{"compound": "ordered Hg0.2Zn0.4Cd0.4S0.2Te0.8", "space_group": "P1", "system": "ordering with P1 symmetry, 67% of pairs unlike", "method": "HSE06", "configurational energy (C2 ordering taken as zero) [meV/atom]": -0.296}
{"compound": "KAlSeS", "space_group": "P-1", "system": "ordering with P-1 symmetry, 43% of pairs unlike", "method": "r2SCAN", "configurational energy (C2 ordering taken as zero) [meV/atom]": -0.884}
{"compound": "La2Co2PbGe3Si2", "space_group": "Iba2", "method": "SOGGA11", "remark": "doubtful: it includes the strain energy of another functional's geometry", "configurational energy (C2 ordering taken as zero) [meV/atom]": -6.121}
{"compound": "SrAg2GeS2Se2", "space_group": "P1", "system": "ordering with P1 symmetry, 56% of pairs unlike", "method": "PBEsol", "configurational energy (C2 ordering taken as zero) [meV/atom]": -0.071}
{"compound": "As2SO2", "space_group": "P1", "system": "ordering with P1 symmetry, 56% of pairs unlike", "method": "PBEsol+D3(BJ)", "remark": "doubtful: it includes the strain energy of another functional's geometry", "configurational energy (C2 ordering taken as zero) [meV/atom]": -15.79}
{"compound": "ordered LiAlSe0.5S1.5", "space_group": "P1", "system": "ordering with P1 symmetry, 58% of pairs unlike", "method": "SG4", "remark": "doubtful: it includes the strain energy of another functional's geometry", "configurational energy (C2 ordering taken as zero) [meV/atom]": 75.56}
{"compound": "Ag2HgGeSe2Te2", "space_group": "P1", "system": "ordering with P1 symmetry, 67% of pairs unlike", "method": "PBEsol", "configurational energy (C2 ordering taken as zero) [meV/atom]": -1.345}
{"compound": "Mg2Sn2PAs3", "space_group": "Amm2", "method": "PBEsol", "configurational energy (C2 ordering taken as zero) [meV/atom]": 60.53}
{"compound": "BiSbTe2O7", "space_group": "C2/c", "method": "HSE06", "configurational energy (C2 ordering taken as zero) [meV/atom]": 6.605}
{"compound": "Zn2Ge2PAs3", "space_group": "P1", "system": "P1 order", "method": "WC", "remark": "doubtful: it includes the strain energy of another functional's geometry", "configurational energy (C2 ordering taken as zero) [meV/atom]": 34.46}
{"compound": "Cu2CdSnS2Se2", "space_group": "P1", "system": "ordering with P1 symmetry, 67% of pairs unlike", "method": "PBEsol", "configurational energy (C2 ordering taken as zero) [meV/atom]": 3.513}
{"compound": "MgCdZnSe2S", "space_group": "P1", "system": "ordering with P1 symmetry, 56% of pairs unlike", "method": "PBE0-1/3", "remark": "doubtful: it includes the strain energy of another functional's geometry", "configurational energy (C2 ordering taken as zero) [meV/atom]": 0.102}